DFT results

| Formula | Space group | System | Functional | Remark | Result |
|---|---|---|---|---|---|
| ZrCo3B2 | R-3m | Ta substituting for Zr (site 1 of 2), 1 in 6 | HSE06 | - | ΔE_sub 0.5 eV |
| Ta5W5Mo2 | C2/m | - | r2SCAN-L | - | DOS near EF (about ±0.4 eV) 0.599 states/eV per atom |
| Ga4BAs3Sb2 | R3m | V_As⁰ center (site 1 of 3), 40-atom host supercell, chemical potentials taken from the elemental phases | r2SCAN+D3(BJ) | doubtful: it includes the strain energy of another functional's geometry | energy of formation 2.5 eV |
| CdGeAsP | P1 | - | PBEsol | - | cell volume per atom 24 Å³/atom |
| YPt4GaAl2 | R-3m | Al_Ga⁰ center, 32 atoms per supercell | r2SCAN | - | DOS near EF (about ±0.4 eV) 0.235 states/eV per atom |
| CsHg2GaSe4 | I222 | (001) facet, t_film = 13.7 Å | MS0 | doubtful: it includes the strain energy of another functional's geometry | specific surface energy 0.1 J/m2 |
| SrClBr | P4/nmm | V_Cl⁰ center, 24-atom host supercell, chemical potentials taken from the elemental phases | HSE06 | doubtful: it includes the strain energy of another functional's geometry | energy of formation 4.6 eV |
| La2ScGe2 | - | (100) film, ~8 Å thick, indexed on the ordered crystal's axes | PBEsol | - | lattice parameter a 4.518 Å; unit-cell parameter b 7.465 Å; mean NN distance 2.826 Å; thickness d from the bottommost to the topmost atom 6.342 Å |